DFT results

compound; symmetry; theory; result
orthorhombic ZnWSiN4; Cmcm; r²SCAN; formation enthalpy -0.45 eV per atom
monoclinic K2Fe2VO5(PO4); C2/m; r2SCAN+U; "shear elastic modulus 24 GPa; elastic modulus 60 GPa"